DFT results

bcc Mo(110) with one adsorbed Al atom per cell (112 Å² surface cell) was studied in PBEsol + Boltzmann transport (remark: the same calculation in r2SCAN missed its lab check), where its diffuseness 1 - p of electron scattering (share of drift momentum lost, 0 if specular) equals 0.369, its added resistivity times thickness per surface of a thick film (averaged over current directions) equals 3.78 μΩ cm nm, its added resistivity times thickness per surface of a thick film (current along [001]) equals 4.40 μΩ cm nm, its added resistivity times thickness per surface of a thick film (current along [1-10]) equals 3.15 μΩ cm nm, its diffuse-scattering cross-section per defect equals 29.2 Å² and its rise in resistivity times thickness over the clean surface's, scaled to one defect per nm² equals 3.00 μΩ cm nm.
Within PBE0-D3(BJ)//ωB97X-D3(BJ), the gas-phase reaction Hf(N(CH3)2)3Cp + HOSiH2OSiH2OH → Hf(OSiH2OSiH2OH)(N(CH3)2)2Cp + HN(CH3)2 (second reactant: a molecular model of a pair of neighbouring silanols; surface modeled: silica) (remark: not checked against measurements; a proton relay through the neighboring OH wasn't searched, and can be far lower) is found to have an activation enthalpy at 298 K (from separated reactants, singlet path) of -56.8 kJ/mol.
gaseous AlMe(SH)⁻ (singlet, anion of: methyl(sulfanyl)aluminium) was studied in ωB97X-D3(BJ), where its Al-C distance equals 2.042 Å, its Al-S distance equals 2.335 Å and its C-Al-S angle equals 93 degrees.
Within DFT (r2SCAN), a nearest-neighbor N_O–V_Ga pair in beta-Ga₂O₃ (C2/m, no. 12) (charge +4, at a 4-fold site of Ga and a 4-fold site of O, C1 but nearly Cs symmetry, atom: the defect's N, with 3 O as neighbours) is found to have a single-atom (Einstein) wavenumber (stiffest axis, with all other atoms held) of 1203 cm-1, a single-atom (Einstein) wavenumber (middle axis, with all other atoms held) of 1168 cm-1 and a single-atom (Einstein) wavenumber (softest axis, with all other atoms held) of 681 cm-1.
the reaction Pt(acac)2(g) + H2(g) → Pt(s) + 2 CH3C(O)CHCCH2(g) + 2 H2O(g) (acac: acetylacetonate) was studied in RPBE//rev-vdW-DF2 (remark: this method missed its lab check, putting depositions too far uphill), where its electronic reaction energy equals 1.75 eV, its reaction free energy with each gas at 1 bar (200 °C) equals -0.34 eV, its reaction free energy with each gas at 1 bar (300 °C) equals -0.76 eV and its reaction free energy with each gas at 1 bar (400 °C) equals -1.17 eV.
orthorhombic TiSi₂ (Fddd, no. 70) (0.2 at% Si above stoichiometry, a = short axis, b = intermediate axis, c = long axis) was studied in PBEsol + dilute-defect thermodynamics (remark: the same calculation in r2SCAN missed its lab check on diffusion in compounds; a lower path may exist), where its effective activation energy at 300 °C of diffusion by the divacancy, formation plus migration (along c) equals 5.25 eV.
Within r²SCAN on HSE06 geometries, a Co_Hf center in m-HfO₂ (charge -1, spin 2, about C1 symmetry, nucleus: O with 1 Co at 1.92 Å and 2 Hf at 2.04 to 2.12 Å, 1.92 Å from the atom with the most spin) is found to have a quadrupole coupling eQVzz/h of ¹⁷O of -2.26 MHz and a net spin on the atom (in its Voronoi cell) of 0.208 electrons.
Within one-shot HSE06 on r²SCAN+rVV10 orbitals and geometries, a free-standing (001) slab of polar orthorhombic (Pca21) HfO₂ with 6 cation layers (polar axis c, 1×2 cell, with 2 × (OH⁻ added on the positive face and H⁺ added on the negative face), doped with 1 Ti for Hf per 52 Å² cell, dopants in the middle layers) (remark: not checked against measurements; sensitive to the arrangement of H; the k-mesh can miss a band edge) is found to have an ionisation energy (polarization's positive face) of 7.61 eV, an ionisation energy (polarization's negative face) of 6.53 eV, an electron affinity (polarization's positive face) of 2.38 eV, an electron affinity (polarization's negative face) of 1.31 eV and a computed band gap (counting any surface states) of 5.23 eV.